{"formula": "ScVO4 (scandium vanadate)", "sg": "P2/c, monoclinic", "xc": "r2SCAN shifted to the HSE06 gap", "index of refraction for b-polarized light (589 nm)": 2.42, "index of refraction at 589 nm for light polarized 8° from the c-axis": 2.45, "refractive index at 589 nm nearly normal to the bc plane": 2.67}
{"formula": "La2S6ScTi", "sg": "P21/c, monoclinic", "xc": "r2SCAN shifted to the HSE06 gap", "real part of the refractive index at 589 nm with the electric field 38° off the a axis": 2.73, "refractive index at 589 nm in a direction 45° from the b axis": 2.93, "index of refraction at 589 nm for light polarized 41° from the c-axis": 2.85}